First-principles data

triclinic Co₂Na₅F₁₂ (#1) was studied in r2SCAN+U, where its theoretical minimum direct energy gap equals 1.38 eV.
trigonal cobalt(III) phosphate (#152) was studied in r2SCAN+U, where its cell volume per atom equals 13.5 Å^3/atom.
LiV2O4 (P2/m) was studied in r2SCAN+U, where its magnetic moment per atom equals 0.00 Bohr magnetons per atom.
Within r2SCAN+rVV10, hexagonal Ni₂SbTe₂ (#194) is found to have a formation enthalpy of -0.28 eV/atom.